When B2 VRu (start: PBEsol) is calculated with G0W0 from PBEsol, the Fermi-level renormalisation factor Z from one-shot GW on PBEsol is 0.66, the quasiparticle band narrowing at the Fermi energy (G₀W₀ on top of PBEsol) is 0.00 % and the G0W0 occupied bandwidth (PBEsol starting point) is 8.48 eV.